Simulation summary

| compound | space group | case | method | remark | result | experimental value |
|---|---|---|---|---|---|---|
| 1T-VCl₂ | - | - | rVV10 | not the ground state | mass density 3.113 g/cm³; mean nearest-neighbor separation 2.505 Å; unit-cell parameter a 3.663 Å; lattice parameter c 5.594 Å; ⟨d⟩ from the V site to its 6 NNs 2.505 Å | density 3.09 g/cm³ (hexagonal), a = 3.601, c = 5.835 Å (CdI2 type) |
| Li₄BN₂Cl | P4/mmm | - | SCAN | - | computed E_gap 2.52 eV | - |
| Si3Sn | P-4m2 | - | GFN1-xTB (tight binding) | - | V/N 24.1 A^3/atom | - |
| Li2CuTeS3I | Cm | +1% biaxial strain in the (010) plane | PBE+D3 | - | computed minimum direct band gap 1.196 eV | - |
| Pd6GeSi2 | P-6 | +3% biaxial strain in the (0001) plane, other dimensions held | PBE+D2 | doubtful: the k-mesh, or the interpolation on it, may be too coarse | mean density of states in a window of roughly ±0.2 eV centred on E_F 0.240 states/eV per atom | - |
| Ge2As2Te5 | P-3m1 | +3% uniaxial strain along [11-20], other dimensions held | rev-vdW-DF2 | - | mean nearest-neighbor separation 2.915 Å; minimum first-shell distance around Ge 2.960 Å; longest center-to-vertex distance in the Ge coordination polyhedron 3.018 Å | - |
| B2 LaMg | Pm-3m | -1% biaxial strain in the (110) plane | PBE | - | mean density of states in a window of roughly ±0.2 eV centred on E_F 1.029 states/eV per atom; average band velocity magnitude at E_F 3.515 10⁵ m/s; E(ε) − E(0) 1.569 meV atom⁻¹; average in-plane normal stress (+ tensile, − compressive) -0.825 GPa | - |
| ordered Ge₀.₆₂₅Si₀.₃₇₅ | P3m1 | at 4 GPa | GW (G₀W₀@PBEsol) | - | computed E_gap 0.57 eV | - |
| CdMg₂Sb₂ | P3̄m1 | - | MACE-MPA-0 (machine-learned potential) | without LO-TO splitting | maximum zone-center phonon frequency (no LO-TO splitting) 223 1/cm | - |
| CsBiO₃ | Pm3̄m | - | PBEsol | without LO-TO splitting | maximum zone-center phonon frequency (no LO-TO splitting) 391 1/cm | - |
| Fe₂NbGe₂ | Pbcm | - | PBE | - | V/N 13.9 A^3/atom | - |
| CsKFe4As4 | Cmmm | -0.75% uniaxial strain along [100] | MACE-MPA-0 (machine-learned potential) | - | E(ε) − E(0) 0.328 meV atom⁻¹; uniaxial tensile stress (negative in compression) -0.663 GPa | - |
| ordered Hf₀.₅Zr₀.₅O₂ | Pmmn | - | PBE | - | formation energy from the elements -3.45 eV/atom | - |
| Mg6HgSn | P4/mmm | - | PBE | - | V/N 22.1 A^3/atom | - |
| TaSeS | - | nanosheet | PBE | doubtful | work function φ 5.56 eV | - |
| ZrSi2O6 | C222 | - | PET-OMat-S (machine-learned potential) | - | V/N 17.4 A^3/atom | - |